Computed values

With r2SCAN+rVV10, we obtain for Sb8Te9 in R-3m a magnetization M of 0.00 μ_B/atom.

With r2SCAN+rVV10, we obtain for BaSr2BN3 in P4mm a magnetization M of 0.00 μ_B/atom.

Calculations on Mn3O5 in P-1 with r2SCAN+U (remark: the magnetic order is undecided) yield a magnetization M of 1.38 μ_B/atom.

Calculations on Ce2AlB9 in Cmmm with r²SCAN (remark: the magnetic order is undecided) yield a magnetization M of 0.09 μ_B/atom.

Calculations on Bi2 Co1 O5 in Cmc2$_1$ with r2SCAN+U yield a magnetization M of 0.00 μ_B/atom.

Calculations on ordered Cs$_{0.25}$Rb$_{0.5}$K$_{0.25}$S in Pmm2 with r2SCAN+rVV10 yield a magnetization M of 0.00 μ_B/atom.

Calculations on Fe8Ir3Al in Imm2 with r²SCAN yield a magnetization M of 2.06 μ_B/atom.

Calculations on Mg1 O6 Ru2 in P4$_2$/mnm with r²SCAN yield a magnetization M of 0.00 μ_B/atom.

With r2SCAN+rVV10, we obtain for Br6 Cr1 W1 in P$\bar{3}$1m a magnetization M of 0.00 μ_B/atom.

Calculations on Gd1 P3 Zn3 in P6$_3$/mmc with r²SCAN (remark: the magnetic order is undecided) yield a magnetization M of 0.00 μ_B/atom.

Calculations on F6 K1 Mo1 V1 in P4/nmm with r2SCAN+U yield a magnetization M of 0.00 μ_B/atom.

With r2SCANh, we obtain for In1 La1 S3 in Pnma a magnetization M of 0.00 μ_B/atom.

Calculations on As1 P2 Sc4 in I$\bar{4}$2d with r²SCAN yield a magnetization M of 0.00 μ_B/atom.

With r²SCAN, we obtain for BaSrTi2O6 in Cm a magnetization M of 0.00 μ_B/atom.

Calculations on F2 N3 P2 Rb1 in P31m with r²SCAN yield a magnetization M of 0.00 μ_B/atom.

With r²SCAN, we obtain for Lu1 Pt1 Rh1 Si1 Sn1 in P4/nmm a magnetization M of 0.00 μ_B/atom.

With r²SCAN, we obtain for O6 Pd1 Ta2 in P4$_2$/mnm a magnetization M of 0.00 μ_B/atom.

Calculations on Cs2AgMnCl6 in I4/mmm with r2SCAN+U yield a magnetization M of 0.40 μ_B/atom.

With r²SCAN, we obtain for RbHF2·H2O in Pc, no. 7 a magnetization M of 0.00 μ_B/atom.

With GGA-PBE, we obtain for Al2 As4 Ca1 Ga2 in P$\bar{3}$m1 a magnetization M of 0.00 μ_B/atom.

Calculations on Ca2 Co1 N2 Ni1 in Pmmm with r²SCAN yield a magnetization M of 0.00 μ_B/atom.

Calculations on Bi1 Br1 O2 Sr1 in Cmmm with r2SCAN+rVV10 yield a magnetization M of 0.00 μ_B/atom.

Calculations on ordered K$_{0.5}$Na$_{0.5}$AuO$_2$ in P$\bar{1}$ with r2SCAN+rVV10 yield a magnetization M of 0.00 μ_B/atom.

With r2SCANh, we obtain for ordered In$_{0.2}$Al$_{0.8}$P in Pna2$_1$ a magnetization M of 0.00 μ_B/atom.